When monoclinic TaMoAu [C2/m] is calculated with r²SCAN, the magnetic moment per atom is 0.0 μB per atom.

When Ba8V7O22 [C2/m] is calculated with r²SCAN+U (remark: the magnetic order is undecided), the magnetic moment per atom is 0.2 μB per atom.

We ran r²SCAN+rVV10 on MgZnBe2Te4 [Pc] and found that its magnetic moment per atom is 0.0 μB per atom.

We ran r²SCAN+rVV10 on trigonal ordered Rb$_{0.5}$Na$_{0.5}$CaI$_3$ [P-31m] and found that its magnetic moment per atom is 0.0 μB per atom.

When triclinic Lu$_3$NbO$_7$ [P1] is calculated with r²SCAN, the magnetic moment per atom is 0.0 μB per atom.

When Ba3WN4 [Pbca] is calculated with r²SCAN, the magnetic moment per atom is 0.0 μB per atom.

When orthorhombic V$_9$W$_5$Se$_{24}$ [Pmm2] is calculated with r²SCAN (remark: the magnetic order is undecided), the magnetic moment per atom is 0.1 μB per atom.

When cubic Mg$_{16}$ThSi$_7$O$_{32}$ [P-43m] is calculated with r²SCAN0, the magnetic moment per atom is 0.0 μB per atom.

We ran r²SCAN on cubic FrSm$_{63}$ [Fm-3m] (remark: 4f moments left out) and found that its magnetic moment per atom is 0.0 μB per atom.

We ran r²SCAN+rVV10 on triclinic Sm$_4$(HO$_2$)(SeO$_4$)$_4$(OH)$_3$·4H$_2$O [P1] (remark: 4f moments left out) and found that its magnetic moment per atom is 0.0 μB per atom.

We ran r²SCAN on monoclinic ordered SrSn$_{0.5}$Si$_{0.5}$As$_2$ [C2/c] and found that its magnetic moment per atom is 0.0 μB per atom.

We ran r²SCAN+rVV10 on triclinic BeAl$_2$SiO$_6$ [P-1] and found that its magnetic moment per atom is 0.0 μB per atom.

We ran r²SCAN on monoclinic mercuric chromate (HgCrO$_4$) [P2$_1$/c] and found that its magnetic moment per atom is 0.0 μB per atom.

We ran r²SCAN on cubic Th$_4$Os$_3$ [I-43d] and found that its magnetic moment per atom is 0.0 μB per atom.

When trigonal Ti$_{15}$S$_{28}$ [P312] is calculated with r²SCAN+D4, the magnetic moment per atom is 0.0 μB per atom.

We ran r²SCAN on monoclinic CsSc$_3$Te$_5$ [C2/m] and found that its magnetic moment per atom is 0.0 μB per atom.